Relaxed structures from a DFT study of interstitial H in amorphous SnO2

They can include metastable forms and reference structures, such as a clean host or a free molecule. Learned potentials proposed many of the starting structures, and made any amorphous part.

A periodic cell (HO104Sn52, charge +1), relaxed in HSE06:
157
Lattice="12.7129 0 0 0 12.7129 0 0 0 12.7129" pbc="T T T"
O 3.104 5.035 0.094
O 11.209 11.966 0.091
O 11.094 7.035 0.198
H 0.315 0.466 0.377
O 3.379 8.3 0.374
O 11.111 2.193 0.515
O 8.655 8.457 0.495
Sn 9.887 0.665 0.611
Sn 1.007 5.301 0.57
O 0.404 8.623 0.713
Sn 12.375 10.516 0.796
O 8.395 11.648 0.75
O 3.778 11.142 0.889
Sn 3.545 3.173 0.978
O 5.928 9.692 0.994
O 8.103 1.555 1.139
O 1.479 3.433 1.117
O 0.664 0.744 1.238
Sn 7.705 3.49 1.33
O 5.591 3.179 1.537
O 6.463 6.619 1.482
Sn 2.283 12.265 1.573
Sn 12.506 2.616 1.778
Sn 10.111 8.056 1.796
O 9.315 6.134 1.923
Sn 1.992 8.55 1.884
O 12.114 4.633 2.027
O 1.765 6.434 2.134
O 1.21 10.623 2.12
O 10.97 9.915 2.191
O 3.157 1.433 2.266
O 9.509 3.453 2.547
Sn 4.88 10.613 2.544
Sn 7.869 12.421 2.535
O 9.94 0.133 2.619
O 5.949 12.27 2.594
O 3.666 4.508 2.733
O 7.178 4.492 3.034
O 3.573 9.07 3.038
Sn 7.636 6.562 3.073
O 8.528 8.395 3.147
Sn 10.587 5.216 3.228
O 11.303 7.127 3.272
O 3.3 11.814 3.36
Sn 5.349 3.873 3.53
O 12.705 2.297 3.633
O 1.154 8.477 3.719
O 8.61 10.945 3.807
Sn 2.276 5.469 3.942
Sn 10.675 11.139 3.879
O 7.808 1.094 3.98
O 12.39 12.049 4.104
Sn 3.66 0.828 4.207
Sn 9.334 2.434 4.208
O 5.727 10.081 4.285
O 5.186 2.109 4.405
O 8.996 5.951 4.496
O 6.492 7.511 4.455
Sn 7.576 9.389 4.636
O 10.661 3.932 4.843
O 0.585 5.859 4.84
O 3.455 6.906 4.95
Sn 12.431 7.66 4.882
Sn 2.693 8.823 4.926
O 2.785 3.891 5.046
O 11.341 9.376 5.01
Sn 12.662 1.012 5.087
O 10.547 1.272 5.22
O 5.658 4.775 5.301
O 2.049 1.23 5.376
O 7.891 2.932 5.514
Sn 6.654 1.194 5.671
O 5.037 12.658 5.658
O 3.172 10.444 5.811
Sn 5.327 6.711 5.913
O 8.863 8.611 5.982
O 10.188 11.405 5.963
O 1.153 8.488 6.247
Sn 5.061 10.664 6.211
O 12.654 2.76 6.365
Sn 9.057 6.654 6.374
O 11.153 6.806 6.386
O 7.055 10.605 6.362
Sn 1.913 3.052 6.574
O 5.192 8.566 6.703
O 8.077 0.276 6.764
Sn 10.981 3.806 6.842
Sn 7.169 4.226 6.815
O 7.136 6.237 6.761
Sn 10.444 9.621 6.798
O 12.203 0.231 7.031
Sn 10.107 0.428 6.989
O 9.224 4.782 7.103
O 6.064 2.395 7.195
O 4.485 5.892 7.606
O 1.78 4.614 7.702
O 9.963 2.323 7.76
O 11.823 8.948 8.066
Sn 7.846 11.335 8.107
O 2.01 1.853 8.189
Sn 2.569 6.255 8.227
O 3.05 8.236 8.233
Sn 1.185 9.133 8.214
O 4.63 10.676 8.267
O 11.763 4.796 8.425
Sn 11.511 6.876 8.415
O 9.449 7.375 8.353
O 9.375 10.121 8.36
O 1.51 11.104 8.5
O 0.786 7.09 8.593
Sn 0.465 0.548 8.734
O 6.835 4.262 8.776
Sn 5.01 8.689 8.774
O 9.629 12.65 8.886
O 6.886 9.662 8.971
O 6.626 12.609 8.973
O 6.328 7.176 9.142
Sn 6.108 2.194 9.191
Sn 5.388 5.396 9.539
O 11.843 1.898 9.581
O 4.489 1.002 9.672
O 4.59 3.468 9.735
Sn 8.116 8.245 9.703
Sn 9.657 1.894 9.813
Sn 5.034 11.835 9.866
O 12.206 11.803 9.93
O 3.451 5.94 9.976
O 7.753 2.169 10.2
Sn 12.312 3.756 10.189
O 1.695 0.519 10.318
Sn 2.915 2.228 10.252
O 1.036 9.168 10.331
O 11.392 6.794 10.389
O 1.492 3.578 10.518
O 10.267 3.802 10.544
Sn 1.456 11.175 10.561
O 4.302 8.45 10.728
O 3.462 11.024 10.826
O 8.884 10.261 10.882
Sn 10.528 11.385 10.87
O 8.684 6.638 10.962
O 9.716 0.55 11.319
O 6.921 8.48 11.414
O 5.976 11.031 11.446
O 5.566 5.927 11.548
Sn 12.533 7.993 11.563
Sn 10.216 5.534 11.76
Sn 3.568 6.709 11.807
O 11.494 9.719 11.766
O 1.38 6.708 11.874
O 12.152 4.709 12
O 3.511 2.015 12.136
Sn 4.481 9.843 12.197
Sn 7.269 6.752 12.44
Sn 7.629 10.076 12.495
O 1.207 11.426 12.485
O 8.318 4.759 12.636

A periodic cell (HO104Sn52, charge +1), relaxed in r2SCAN:
157
Lattice="12.7129 0 0 0 12.7129 0 0 0 12.7129" pbc="T T T"
O 3.111 5.025 0.063
O 11.149 11.929 0.078
O 11.118 7.026 0.203
O 3.371 8.331 0.389
O 11.13 2.263 0.486
O 8.664 8.454 0.479
Sn 9.948 0.708 0.603
Sn 0.984 5.262 0.579
O 8.397 11.64 0.748
O 0.368 8.643 0.75
Sn 12.393 10.584 0.834
Sn 3.59 3.183 0.928
O 3.783 11.201 0.939
O 5.921 9.666 0.993
O 8.116 1.551 1.1
O 1.528 3.372 1.077
Sn 7.752 3.501 1.293
O 5.634 3.206 1.49
O 6.47 6.611 1.48
Sn 2.202 12.323 1.46
O 0.523 0.557 1.551
Sn 12.605 2.446 1.757
Sn 10.147 8.068 1.779
O 9.349 6.131 1.9
Sn 1.984 8.572 1.905
O 12.198 4.578 2.013
O 1.775 6.427 2.123
O 1.275 10.602 2.145
O 3.23 1.417 2.242
O 10.978 9.938 2.212
O 9.552 3.451 2.499
Sn 4.917 10.591 2.526
Sn 7.857 12.455 2.497
O 9.951 0.178 2.626
O 5.918 12.295 2.592
O 3.684 4.505 2.691
O 7.247 4.492 3.024
Sn 7.678 6.573 3.059
O 8.556 8.421 3.134
O 3.594 9.083 3.072
Sn 10.655 5.189 3.185
O 11.35 7.122 3.244
Sn 5.397 3.927 3.477
O 3.272 11.848 3.497
O 12.611 2.4 3.685
O 1.194 8.446 3.761
O 8.591 10.984 3.809
O 7.792 1.127 3.937
Sn 2.247 5.408 3.898
Sn 10.658 11.142 3.898
Sn 3.656 0.991 4.194
Sn 9.363 2.423 4.164
O 12.404 11.981 4.177
O 5.735 10.12 4.289
H 2.973 11.293 4.301
O 5.24 2.168 4.376
O 6.499 7.531 4.433
O 9.032 5.958 4.479
Sn 7.584 9.406 4.631
O 10.651 3.932 4.84
O 0.575 5.81 4.847
O 3.465 6.814 4.938
Sn 12.44 7.638 4.886
O 2.773 3.783 4.963
Sn 2.748 8.719 4.986
O 11.345 9.355 5.033
Sn 12.645 1.011 5.051
O 10.532 1.229 5.204
O 5.676 4.782 5.277
O 2.034 1.194 5.385
O 7.929 2.932 5.511
O 5.012 0.003 5.648
O 3.141 10.521 5.616
Sn 6.668 1.221 5.653
Sn 5.347 6.708 5.896
O 8.847 8.603 5.981
O 10.125 11.362 6.007
Sn 5.042 10.722 6.196
O 1.185 8.443 6.284
O 12.64 2.724 6.398
Sn 9.073 6.643 6.36
O 11.179 6.786 6.383
O 7.041 10.599 6.378
Sn 1.905 3.038 6.561
O 5.063 8.599 6.621
O 8.07 0.287 6.75
Sn 10.98 3.799 6.839
Sn 7.183 4.224 6.812
O 7.142 6.249 6.761
Sn 10.433 9.581 6.825
O 12.193 0.195 7.013
Sn 10.107 0.418 6.987
O 9.228 4.777 7.122
O 6.048 2.423 7.178
O 1.757 4.638 7.633
O 4.495 5.895 7.591
O 9.936 2.308 7.763
O 11.819 8.947 8.107
Sn 7.851 11.358 8.111
O 2.016 1.854 8.185
Sn 2.568 6.255 8.212
O 3.043 8.248 8.228
Sn 1.171 9.13 8.245
O 4.548 10.71 8.22
O 9.465 7.352 8.329
O 11.776 4.779 8.427
Sn 11.512 6.849 8.427
O 9.287 9.996 8.391
O 1.525 11.114 8.478
O 0.788 7.077 8.637
Sn 0.462 0.538 8.709
O 6.858 4.273 8.787
Sn 4.984 8.715 8.761
O 6.61 12.647 8.948
O 9.594 12.577 8.873
O 6.804 9.742 9.003
O 6.333 7.224 9.1
Sn 6.099 2.205 9.186
Sn 5.405 5.425 9.534
O 4.463 1.006 9.628
O 11.831 1.88 9.569
O 4.589 3.489 9.744
Sn 8.148 8.339 9.676
Sn 9.64 1.905 9.817
Sn 5.036 11.841 9.848
O 12.197 11.78 9.897
O 3.452 5.951 9.964
Sn 2.911 2.227 10.242
O 7.733 2.164 10.23
Sn 12.312 3.734 10.197
O 1.675 0.528 10.318
O 1.063 9.17 10.347
O 11.384 6.805 10.4
O 1.51 3.609 10.505
O 10.25 3.805 10.521
Sn 1.443 11.189 10.55
O 4.272 8.474 10.724
O 3.456 11.056 10.825
O 8.68 6.679 10.925
O 8.861 10.256 10.865
Sn 10.525 11.373 10.872
O 9.706 0.552 11.304
O 6.895 8.511 11.397
O 5.567 5.948 11.543
O 5.962 11.079 11.475
Sn 12.537 8.003 11.587
Sn 10.208 5.548 11.739
Sn 3.547 6.729 11.803
O 11.497 9.724 11.769
O 1.381 6.707 11.893
O 12.146 4.709 11.982
O 3.521 1.952 12.129
Sn 4.453 9.875 12.2
Sn 7.273 6.782 12.422
Sn 7.62 10.083 12.495
O 1.25 11.375 12.484
O 8.327 4.779 12.587

A periodic cell (HO104Sn52, charge +1), relaxed in HSE06:
157
Lattice="12.7129 0 0 0 12.7129 0 0 0 12.7129" pbc="T T T"
O 3.114 5.037 0.084
O 11.132 11.912 0.097
O 11.099 7.035 0.194
O 3.364 8.334 0.377
O 11.129 2.248 0.535
O 8.661 8.466 0.492
Sn 9.946 0.705 0.611
Sn 0.983 5.267 0.595
O 0.378 8.64 0.742
O 8.364 11.648 0.74
Sn 12.395 10.57 0.82
Sn 3.591 3.191 0.939
O 3.784 11.201 0.938
O 5.911 9.674 0.965
O 8.133 1.564 1.117
O 1.531 3.389 1.094
Sn 7.751 3.502 1.308
O 0.561 0.58 1.529
O 5.629 3.209 1.504
O 6.496 6.63 1.478
Sn 2.204 12.31 1.455
Sn 12.621 2.446 1.764
Sn 10.138 8.064 1.783
O 9.354 6.136 1.916
Sn 1.984 8.569 1.897
O 12.192 4.582 2.016
O 1.782 6.426 2.133
O 1.271 10.601 2.122
O 3.24 1.409 2.244
O 10.991 9.921 2.21
O 9.528 3.463 2.534
Sn 4.929 10.58 2.514
Sn 7.875 12.441 2.511
O 9.945 0.133 2.613
O 5.946 12.262 2.596
O 3.685 4.495 2.716
O 7.221 4.506 3.016
Sn 7.681 6.573 3.064
O 8.556 8.411 3.14
O 3.582 9.097 3.056
Sn 10.652 5.19 3.189
O 11.34 7.117 3.256
Sn 5.393 3.918 3.491
O 3.281 11.85 3.493
O 12.585 2.383 3.68
O 1.189 8.453 3.748
O 8.605 10.963 3.81
O 7.806 1.119 3.95
Sn 2.264 5.428 3.911
Sn 10.665 11.133 3.888
Sn 3.649 0.986 4.19
Sn 9.348 2.447 4.194
O 12.383 12.005 4.182
O 5.744 10.096 4.277
H 2.997 11.291 4.288
O 5.228 2.161 4.386
O 6.511 7.52 4.445
O 9.027 5.96 4.481
Sn 7.591 9.396 4.63
O 0.601 5.849 4.85
O 10.644 3.949 4.854
O 3.48 6.839 4.929
Sn 12.438 7.648 4.883
O 2.753 3.816 4.988
Sn 2.735 8.723 4.965
O 11.346 9.357 5.03
Sn 12.633 1.024 5.06
O 10.521 1.253 5.215
O 5.669 4.784 5.285
O 2.029 1.222 5.363
O 7.903 2.938 5.509
O 3.171 10.5 5.601
O 5.026 12.699 5.634
Sn 6.667 1.21 5.654
Sn 5.35 6.711 5.905
O 8.859 8.599 5.975
O 10.156 11.374 5.995
Sn 5.056 10.703 6.188
O 1.188 8.466 6.269
O 12.632 2.748 6.386
Sn 9.072 6.641 6.357
O 11.169 6.797 6.388
O 7.043 10.588 6.369
Sn 1.887 3.052 6.565
O 5.078 8.59 6.639
O 8.068 0.27 6.739
Sn 10.969 3.8 6.849
Sn 7.173 4.227 6.813
O 7.145 6.242 6.755
Sn 10.432 9.593 6.812
O 12.188 0.231 7.025
Sn 10.1 0.418 6.985
O 9.218 4.777 7.112
O 6.066 2.408 7.183
O 4.489 5.909 7.6
O 1.785 4.636 7.652
O 9.944 2.31 7.763
O 11.816 8.939 8.078
Sn 7.847 11.347 8.104
O 2.002 1.855 8.173
Sn 2.571 6.256 8.229
O 3.04 8.241 8.243
Sn 1.166 9.117 8.238
O 4.573 10.695 8.218
O 9.453 7.356 8.336
O 11.762 4.785 8.43
Sn 11.506 6.86 8.423
O 9.301 10.028 8.368
O 1.501 11.086 8.482
O 0.783 7.076 8.603
Sn 0.448 0.559 8.722
O 6.829 4.274 8.774
Sn 4.987 8.706 8.763
O 6.602 12.618 8.939
O 9.59 12.606 8.866
O 6.827 9.704 8.978
O 6.32 7.209 9.11
Sn 6.092 2.209 9.181
Sn 5.393 5.421 9.54
O 4.477 1.007 9.647
O 11.828 1.895 9.57
O 4.584 3.483 9.735
Sn 8.13 8.303 9.67
Sn 9.642 1.894 9.811
Sn 5.025 11.837 9.838
O 12.193 11.8 9.914
O 3.451 5.953 9.977
Sn 2.91 2.224 10.242
O 7.737 2.158 10.189
Sn 12.302 3.742 10.198
O 1.691 0.514 10.291
O 1.042 9.161 10.338
O 11.393 6.808 10.394
O 1.491 3.578 10.489
O 10.254 3.799 10.534
Sn 1.433 11.179 10.54
O 4.289 8.471 10.729
O 3.449 11.048 10.813
O 8.687 6.667 10.939
O 8.879 10.264 10.867
Sn 10.532 11.377 10.893
O 9.734 0.562 11.31
O 6.928 8.501 11.389
O 5.953 11.052 11.442
O 5.568 5.957 11.542
Sn 12.535 7.998 11.59
Sn 10.213 5.547 11.739
Sn 3.55 6.726 11.812
O 11.514 9.726 11.769
O 1.375 6.704 11.912
O 12.148 4.72 11.979
O 3.519 1.994 12.124
Sn 4.446 9.879 12.189
Sn 7.281 6.781 12.423
Sn 7.626 10.084 12.48
O 1.24 11.376 12.469
O 8.337 4.78 12.615

A periodic cell (HO104Sn52, charge +1), relaxed in r2SCAN:
157
Lattice="12.7129 0 0 0 12.7129 0 0 0 12.7129" pbc="T T T"
O 3.097 5.111 0.039
O 11.095 11.911 0.12
O 11.101 7.009 0.185
O 11.304 2.131 0.364
O 3.366 8.302 0.359
O 8.665 8.449 0.465
Sn 9.922 0.75 0.595
Sn 0.947 5.32 0.563
O 0.371 8.592 0.675
Sn 12.252 10.452 0.784
O 8.41 11.649 0.769
Sn 3.671 3.386 0.907
O 3.717 11.086 0.871
O 8.098 1.6 1.038
O 5.925 9.697 1.025
O 1.57 3.506 1.187
Sn 7.736 3.542 1.306
O 6.45 6.619 1.447
O 5.652 3.25 1.485
Sn 2.111 12.05 1.51
Sn 12.604 2.551 1.732
Sn 10.1 8.015 1.789
O 1.16 0.955 1.936
O 9.299 6.113 1.9
Sn 1.966 8.517 1.875
O 12.152 4.587 2.032
O 1.737 6.445 2.103
O 10.922 9.876 2.236
O 1.08 10.494 2.166
H 2.432 1.719 2.333
O 9.537 3.458 2.436
O 3.393 1.971 2.522
Sn 4.856 10.651 2.534
Sn 7.856 12.439 2.506
O 9.909 0.335 2.629
O 5.918 12.322 2.567
O 3.822 4.779 2.693
O 7.208 4.51 3.041
O 3.539 9.12 3.036
Sn 7.616 6.563 3.055
O 8.511 8.412 3.124
Sn 10.576 5.167 3.209
O 11.326 7.084 3.244
O 3.29 11.97 3.235
O 11.939 2.092 3.503
Sn 5.37 3.883 3.525
O 1.168 8.419 3.738
O 8.639 10.98 3.829
O 7.839 1.1 3.929
Sn 2.33 5.494 3.907
Sn 9.615 2.194 3.966
Sn 10.689 10.99 4.013
O 12.389 11.932 4.147
Sn 3.753 0.862 4.265
O 5.726 10.133 4.271
O 5.293 2.131 4.434
O 6.467 7.532 4.427
O 9.007 5.965 4.471
Sn 7.562 9.399 4.629
O 10.616 3.895 4.817
O 0.624 5.795 4.837
O 2.806 3.837 4.939
Sn 12.446 7.59 4.877
Sn 12.623 0.97 5.03
O 3.457 6.919 4.981
Sn 2.696 8.837 4.95
O 11.315 9.282 5.067
O 10.54 1.138 5.328
O 1.997 1.246 5.259
O 5.673 4.762 5.306
O 8.051 2.879 5.493
Sn 6.779 1.228 5.653
O 3.163 10.533 5.727
O 5.08 12.689 5.664
Sn 5.352 6.707 5.903
O 8.82 8.574 5.974
O 10.168 11.275 6.099
O 12.655 2.732 6.248
Sn 5.053 10.696 6.209
O 1.145 8.489 6.265
Sn 9.068 6.612 6.356
O 11.185 6.771 6.361
O 7.055 10.592 6.375
Sn 1.916 3.047 6.513
O 5.174 8.591 6.666
O 8.112 0.237 6.804
Sn 10.947 3.726 6.798
Sn 7.224 4.172 6.752
O 7.152 6.21 6.753
Sn 10.396 9.471 6.894
O 12.233 0.19 7.037
Sn 10.143 0.339 7.076
O 9.255 4.763 7.142
O 6.082 2.381 7.173
O 1.764 4.631 7.61
O 4.502 5.898 7.583
O 9.952 2.257 7.802
O 2.022 1.861 8.147
Sn 7.825 11.337 8.136
Sn 2.576 6.257 8.172
O 3.044 8.255 8.193
O 11.824 8.918 8.151
Sn 1.178 9.146 8.231
O 4.555 10.714 8.246
O 9.505 7.366 8.29
O 11.795 4.72 8.379
Sn 11.537 6.788 8.394
O 9.243 9.946 8.442
O 1.524 11.133 8.508
O 0.801 7.073 8.628
Sn 0.51 0.538 8.721
O 6.867 4.255 8.74
Sn 4.993 8.712 8.743
O 9.612 12.507 8.948
O 6.784 9.753 9.039
O 6.605 12.647 8.978
O 6.357 7.227 9.098
Sn 6.117 2.199 9.176
Sn 5.428 5.417 9.494
O 11.856 1.877 9.58
O 4.473 1.017 9.677
O 4.605 3.491 9.724
Sn 8.145 8.352 9.674
Sn 9.648 1.935 9.837
O 3.459 5.939 9.921
Sn 5.018 11.842 9.869
O 12.214 11.804 9.944
O 7.743 2.175 10.236
Sn 12.327 3.734 10.187
O 1.716 0.544 10.336
Sn 2.942 2.258 10.276
O 1.063 9.183 10.348
O 11.388 6.739 10.369
O 1.523 3.625 10.506
O 10.259 3.821 10.512
Sn 1.443 11.202 10.587
O 4.262 8.469 10.687
Sn 10.495 11.413 10.847
O 8.678 6.706 10.901
O 8.838 10.292 10.893
O 3.44 11.038 10.856
O 9.709 0.584 11.314
O 6.867 8.528 11.414
O 5.563 5.941 11.508
Sn 12.52 7.979 11.516
O 5.955 11.088 11.491
Sn 10.188 5.544 11.728
Sn 3.541 6.754 11.731
O 11.442 9.691 11.717
O 1.36 6.696 11.82
O 12.137 4.681 11.998
O 3.539 2.08 12.177
Sn 4.498 9.824 12.189
Sn 7.258 6.781 12.397
Sn 7.617 10.09 12.521
O 1.086 11.452 12.523
O 8.319 4.798 12.561

A periodic cell (HO104Sn52, charge +1), relaxed in HSE06:
157
Lattice="12.7129 0 0 0 12.7129 0 0 0 12.7129" pbc="T T T"
O 3.108 5.129 0.06
O 11.082 7.022 0.178
O 11.066 11.916 0.158
O 11.338 2.13 0.383
O 3.352 8.312 0.353
O 8.662 8.472 0.483
Sn 9.914 0.802 0.583
Sn 0.944 5.325 0.578
O 0.369 8.601 0.685
Sn 12.245 10.459 0.793
O 8.388 11.665 0.768
Sn 3.674 3.4 0.915
O 3.717 11.093 0.868
O 8.105 1.669 0.962
O 5.911 9.704 0.993
O 1.57 3.521 1.183
Sn 7.739 3.575 1.295
O 6.486 6.642 1.44
O 5.65 3.28 1.485
Sn 2.11 12.036 1.508
Sn 12.627 2.549 1.747
Sn 10.097 8.011 1.795
O 1.201 0.964 1.887
O 9.307 6.123 1.92
Sn 1.96 8.509 1.877
O 12.149 4.582 2.035
O 1.742 6.442 2.117
O 1.074 10.499 2.161
H 2.452 1.71 2.303
O 10.941 9.853 2.259
O 3.393 1.99 2.526
O 9.518 3.472 2.457
Sn 4.865 10.649 2.524
Sn 7.896 12.405 2.532
O 9.872 0.42 2.597
O 5.969 12.276 2.557
O 3.827 4.77 2.719
O 7.195 4.532 3.025
O 3.523 9.139 3.026
Sn 7.623 6.571 3.06
O 8.517 8.411 3.138
Sn 10.573 5.159 3.214
O 3.318 11.996 3.21
O 11.32 7.072 3.266
O 11.969 2.081 3.507
Sn 5.381 3.879 3.526
O 1.164 8.424 3.741
O 8.695 10.964 3.845
O 7.831 1.083 3.935
Sn 2.353 5.493 3.923
Sn 9.6 2.182 3.955
Sn 10.728 10.905 4.07
O 12.357 11.942 4.154
Sn 3.735 0.876 4.266
O 5.744 10.121 4.259
O 5.281 2.132 4.432
O 6.484 7.526 4.443
O 9.008 5.962 4.471
Sn 7.57 9.391 4.637
O 10.608 3.88 4.816
O 0.653 5.801 4.836
Sn 12.459 7.567 4.887
Sn 2.695 8.83 4.941
Sn 12.608 0.971 5.042
O 2.784 3.835 4.956
O 3.476 6.929 4.965
O 11.331 9.244 5.117
O 10.527 1.133 5.32
O 1.981 1.248 5.251
O 5.667 4.765 5.306
O 8.021 2.877 5.483
Sn 6.769 1.222 5.649
O 5.081 12.681 5.641
O 3.186 10.513 5.703
Sn 5.359 6.707 5.913
O 8.833 8.559 5.967
O 10.199 11.243 6.132
O 12.64 2.74 6.247
Sn 5.062 10.687 6.198
O 1.163 8.48 6.266
Sn 9.074 6.596 6.35
O 11.192 6.743 6.367
O 7.054 10.569 6.378
Sn 1.89 3.053 6.518
Sn 7.211 4.167 6.745
O 7.159 6.198 6.742
O 5.162 8.583 6.674
O 8.104 0.209 6.779
Sn 10.934 3.721 6.796
Sn 10.376 9.441 6.933
O 12.22 0.213 7.045
Sn 10.127 0.329 7.063
O 9.245 4.749 7.129
O 6.09 2.367 7.174
O 1.786 4.64 7.603
O 4.499 5.912 7.593
O 9.959 2.247 7.792
O 1.999 1.856 8.131
O 11.825 8.891 8.142
Sn 7.817 11.335 8.141
Sn 2.581 6.252 8.197
O 3.04 8.244 8.227
Sn 1.175 9.126 8.235
O 4.559 10.707 8.235
O 9.511 7.366 8.274
O 11.78 4.71 8.386
Sn 11.543 6.775 8.394
O 9.211 9.926 8.454
O 1.487 11.103 8.515
O 0.802 7.062 8.614
Sn 0.493 0.551 8.728
O 6.835 4.257 8.72
Sn 4.987 8.712 8.745
O 9.593 12.51 8.927
O 6.778 9.742 9.029
O 6.582 12.631 8.958
O 6.347 7.226 9.094
Sn 6.101 2.2 9.167
Sn 5.424 5.419 9.499
O 11.848 1.885 9.576
O 4.475 1.018 9.692
O 4.601 3.486 9.721
Sn 8.125 8.338 9.654
Sn 9.647 1.933 9.816
O 3.465 5.941 9.94
Sn 5.001 11.838 9.855
O 12.203 11.821 9.965
O 7.745 2.167 10.179
Sn 12.315 3.729 10.197
O 1.721 0.532 10.313
Sn 2.941 2.252 10.285
O 1.036 9.178 10.35
O 11.395 6.757 10.366
O 1.507 3.595 10.479
O 10.261 3.815 10.524
Sn 1.424 11.194 10.582
O 4.284 8.466 10.7
O 3.423 11.029 10.838
O 8.691 6.723 10.895
O 8.848 10.338 10.91
Sn 10.502 11.429 10.892
O 9.747 0.609 11.304
O 6.91 8.535 11.398
O 5.577 5.962 11.501
Sn 12.516 7.985 11.533
O 5.936 11.076 11.462
Sn 10.195 5.56 11.711
Sn 3.55 6.759 11.746
O 11.451 9.704 11.739
O 1.356 6.703 11.851
O 12.139 4.706 11.985
O 3.538 2.117 12.176
Sn 4.482 9.837 12.182
Sn 7.277 6.803 12.392
Sn 7.617 10.105 12.511
O 1.079 11.444 12.52
O 8.34 4.84 12.573

A periodic cell (HO104Sn52, charge +1), relaxed in r2SCAN:
157
Lattice="12.7129 0 0 0 12.7129 0 0 0 12.7129" pbc="T T T"
O 3.113 5.031 0.059
O 11.127 7.021 0.197
O 11.085 11.96 0.154
O 11.197 2.308 0.328
O 3.376 8.322 0.395
Sn 9.916 0.843 0.482
O 8.678 8.477 0.493
Sn 0.991 5.291 0.579
O 0.355 8.659 0.751
O 8.451 11.68 0.803
Sn 3.6 3.184 0.93
Sn 12.382 10.617 0.866
O 3.752 11.172 0.893
O 8.095 1.595 1.047
O 5.927 9.718 1.048
O 1.536 3.409 1.096
Sn 7.722 3.553 1.287
O 5.648 3.202 1.489
O 6.477 6.651 1.465
Sn 2.231 12.323 1.541
O 0.562 0.597 1.611
Sn 12.599 2.476 1.692
Sn 10.16 8.048 1.768
O 9.335 6.155 1.897
Sn 1.97 8.579 1.905
O 12.179 4.59 1.982
O 1.776 6.447 2.128
O 3.249 1.516 2.23
O 1.236 10.599 2.167
O 10.986 9.883 2.269
O 9.522 3.496 2.459
Sn 7.824 12.472 2.489
O 10.004 0.604 2.565
Sn 4.825 10.654 2.562
O 5.904 12.326 2.599
O 3.744 4.58 2.67
H 10.862 0.235 2.909
O 7.215 4.538 3.016
Sn 7.662 6.607 3.057
O 3.58 9.062 3.068
Sn 10.638 5.187 3.168
O 8.57 8.458 3.158
O 11.349 7.106 3.277
O 3.263 11.855 3.355
Sn 5.394 3.898 3.5
O 12.191 2.29 3.575
O 1.151 8.454 3.77
O 8.66 11.033 3.821
O 7.822 1.123 3.904
Sn 2.333 5.437 3.891
O 12.041 12.1 3.916
Sn 3.674 0.883 4.149
Sn 9.43 2.403 4.101
Sn 10.674 10.735 4.128
O 5.722 10.15 4.293
O 5.231 2.132 4.376
O 6.49 7.552 4.432
O 9.022 5.967 4.46
Sn 7.554 9.424 4.643
O 10.613 3.958 4.838
O 0.62 5.711 4.81
O 2.808 3.772 4.923
Sn 12.498 7.513 4.923
Sn 12.592 1.005 5.002
O 3.473 6.863 4.958
Sn 2.72 8.791 4.962
O 1.955 1.207 5.243
O 10.49 1.208 5.244
O 11.396 9.208 5.223
O 5.669 4.778 5.29
O 7.942 2.925 5.454
Sn 6.681 1.216 5.624
O 5.027 12.698 5.65
O 3.129 10.462 5.812
Sn 5.357 6.72 5.907
O 8.846 8.583 5.963
O 10.142 11.205 6.143
Sn 5.029 10.711 6.218
O 12.633 2.728 6.31
Sn 9.089 6.606 6.342
O 1.2 8.364 6.305
O 11.225 6.664 6.389
O 7.047 10.583 6.394
Sn 1.903 3.027 6.501
O 8.069 0.251 6.719
O 5.173 8.589 6.68
Sn 10.978 3.781 6.823
Sn 7.189 4.203 6.782
O 7.162 6.232 6.751
O 12.205 0.16 6.947
Sn 10.102 0.358 6.977
Sn 10.368 9.416 7.02
O 9.232 4.757 7.14
O 6.08 2.406 7.164
O 1.778 4.64 7.565
O 4.527 5.891 7.604
O 9.936 2.276 7.732
O 2.01 1.827 8.114
Sn 7.831 11.367 8.128
Sn 2.6 6.231 8.21
O 3.07 8.233 8.239
O 11.865 8.894 8.184
O 9.552 7.424 8.252
Sn 1.214 9.117 8.251
O 4.559 10.72 8.251
O 11.8 4.721 8.431
Sn 11.579 6.779 8.431
O 9.225 9.959 8.528
O 1.509 11.12 8.491
Sn 0.487 0.492 8.66
O 0.835 7.046 8.681
O 6.872 4.266 8.764
Sn 5 8.721 8.774
O 9.573 12.543 8.845
O 6.614 12.669 8.97
O 6.377 7.239 9.116
O 6.778 9.787 9.066
Sn 6.105 2.199 9.172
O 11.835 1.848 9.52
Sn 5.438 5.425 9.53
O 4.461 1.002 9.61
O 4.602 3.488 9.72
Sn 8.139 8.381 9.707
Sn 9.638 1.917 9.757
Sn 5.042 11.841 9.872
O 12.188 11.777 9.906
O 3.48 5.941 9.967
Sn 2.927 2.225 10.226
O 7.745 2.176 10.217
Sn 12.321 3.677 10.209
O 1.678 0.536 10.287
O 11.382 6.823 10.397
O 1.073 9.183 10.358
O 1.526 3.605 10.456
O 10.259 3.794 10.509
Sn 1.447 11.204 10.581
O 4.292 8.466 10.735
O 3.458 11.04 10.828
O 8.7 6.715 10.902
O 8.849 10.31 10.949
Sn 10.536 11.371 10.912
O 9.708 0.557 11.235
O 6.895 8.537 11.433
O 5.593 5.941 11.54
O 5.966 11.106 11.515
Sn 12.547 8.022 11.585
Sn 10.228 5.553 11.714
Sn 3.563 6.73 11.802
O 11.495 9.746 11.806
O 1.387 6.726 11.893
O 12.169 4.725 11.952
O 3.537 1.984 12.107
Sn 4.471 9.865 12.217
Sn 7.287 6.793 12.411
O 1.208 11.431 12.505
O 8.337 4.812 12.567
Sn 7.61 10.109 12.557
